Calculated properties

Within SCAN, TaVC$_2$ (space group P4/mmm, No. 123) is found to have a mean density of states in a window of roughly ±0.2 eV centred on E$_F$ of 0.475 states/eV per atom and an average v$_F$ of 5.511 10⁵ m/s.

A 2D slab of TaMoS$_4$ was studied in RPBE, where its mean density of states in a window of roughly ±0.2 eV centred on E$_F$ equals 0.449 states/eV per atom.

Within PBE+D3(BJ), TiNbS2Se2 (space group P-6m2) (at 1.5 GPa) is found to have a mean density of states in a window of roughly ±0.2 eV centred on E$_F$ of 0.528 states/eV per atom.

HfTiN (space group Cmmm, No. 65) (+2.4% strain along [010], no Poisson relaxation) was studied in r²SCAN+SOC, where its mean density of states in a window of roughly ±0.2 eV centred on E$_F$ equals 0.434 states/eV per atom.